Computed values

According to r2SCAN+rVV10 on rev-vdW-DF2 geometries, an ordered monolayer of the carboxylic acid C12H24O2 (R-COOH → RCOO* + ½ H2, R = undecyl) on clean tungsten (110) surface (remark: not checked against measurements; a small difference, which magnifies errors; at one density or more, a carboxylate has bent over, and binds through its carbon too) has a reaction energy ΔEr per molecule inserted into the monolayer (from 3.54 to 4.04 molecules/nm², negative if downhill) of -1.7 eV.